CaLuCuSe3 (space group Cmcm)
functional: hybrid DFT (HSE06)
calculated direct band gap: 2.20 eV
calculated density: 6.26 g/cm^3
signed distance to the hull of all other phases (positive above): -3 meV per atom

VF5 (space group No. 87)
functional: r2SCAN+U+rVV10
calculated direct band gap: 3.12 eV